Calculated properties

N on O's site next to Nb on Sn's site in rutile SnO2 in P42/mnm (charge 0, atom: Sn with 5 O at 2.05 to 2.08 Å and 1 N at 2.08 Å, 2.1 Å from the defect) was studied in r2SCAN ΔSCF (remark: such values missed their lab check, which had only other elements), where its core-level Sn 3d binding-energy shift (relative to the perfect crystal) equals -0.22 eV, its initial-state part of the Sn 3d shift (relative to the perfect crystal) equals -0.11 eV and its final-state (screening) part of the Sn 3d shift (relative to the perfect crystal) equals -0.11 eV.